rev-vdW-DF2 run on Pt2Ge (space group I4/mmm, #139) finished: mean atomic volume = 16.9 Å^3/atom
HSE06 run on Sc3TlIn2Te6 (space group C2/m, #12) finished: mean atomic volume = 31.3 Å^3/atom